DFT results

| formula | system | method | calculated E_gap [eV] |
|---|---|---|---|
| Ca2MgIn6 | film, in (10-10) orientation,, film thickness ~11 Å, plane indexed on the ordered lattice, Al replacing the outermost In atoms | DFT-HSE06 | 0.00 |